When ordered YTa0.5Nb0.5O4 [C2] (uniaxial strain ε = +3% along [010]) is calculated with DFT (PBE), the strain energy E_s is 5.373 meV/atom and the longitudinal stress in uniaxial tension (+) or compression (−) is 4.694 GPa.
When strontium cerium hydride (SrCeH6) [R-3m] (strained +1.12% in shear between [0001] and [1-100]) is calculated with MACE-MPA-0 (machine-learned potential), the strain energy E_s is 0.186 meV/atom and the shearing stress is 0.514 GPa.
We ran rev-vdW-DF2 on ordered In0.875Ga0.125Te0.5Se0.5 [Pm] (uniaxial strain ε = -2% along [100]) and found that its strain energy E_s is 1.855 meV/atom and its longitudinal stress in uniaxial tension (+) or compression (−) is -0.890 GPa.
When MoSSe [P-6m2] (strained +6.75% in shear between [11-20] and [1-100]) is calculated with PBE+rVV10L, the strain energy E_s is 20.50 meV/atom and the shearing stress is 4.965 GPa.
We ran Stillinger-Weber (force field) on Cd4Zn4STe7 [Cm] (+2% biaxial strain in the (100) plane) and found that its strain energy E_s is 5.994 meV/atom and its ⟨σ_∥⟩ (tension positive) is 1.603 GPa.
When PbSrTi2O6 [P4mm] (-3% uniaxial strain along [110]) is calculated with DFT (PBEsol), the strain energy E_s is 8.955 meV/atom and the longitudinal stress in uniaxial tension (+) or compression (−) is -7.765 GPa.
When tetragonal perovskite KNbO3 ((001)-plane biaxial strain: +0.75%) is calculated with MACE-MPA-0 (machine-learned potential), the strain energy E_s is 1.332 meV/atom and the ⟨σ_∥⟩ (tension positive) is 2.079 GPa.
When LiIrGa2 [Fm-3m] (-1.5% biaxial strain in the (001) plane) is calculated with SevenNet-0 (machine-learned potential), the strain energy E_s is -0.304 meV/atom and the ⟨σ_∥⟩ (tension positive) is 0.222 GPa.
When ordered K0.5Na0.5Ta0.5Nb0.5O3 [Pmmm] (-2.4% biaxial strain parallel to (100), zero out-of-plane strain) is calculated with DFT (PBEsol), the strain energy E_s is 26.22 meV/atom and the ⟨σ_∥⟩ (tension positive) is -14.51 GPa.
When wurtzite GaAs ((10-10)-plane biaxial strain: -1%) is calculated with DFT (PBEsol), the strain energy E_s is 2.172 meV/atom and the ⟨σ_∥⟩ (tension positive) is -1.562 GPa.
When Pr2O3 [P-3m1] (+1% uniaxial strain along [0001], other dimensions held) is calculated with SevenNet-0 (machine-learned potential), the strain energy E_s is 0.690 meV/atom and the longitudinal stress in uniaxial tension (+) or compression (−) is 1.321 GPa.
When ordered Ge0.875Si0.125 [P3m1] ((0001)-plane biaxial strain: +1%) is calculated with GFN1-xTB (tight binding), the strain energy E_s is 2.097 meV/atom and the ⟨σ_∥⟩ (tension positive) is 1.368 GPa.